DFT results

1. InGaSrS4 [P4/nbm]: HSE06 calculated E_g (direct) 3.731 eV, hole eff. mass (directional harmonic avg.) 0.919 m_e, G_Hill 19.45 GPa, VRH Young's modulus 48.89 GPa, elastic stiffness c11 51.49 GPa, elastic stiffness c12 20.18 GPa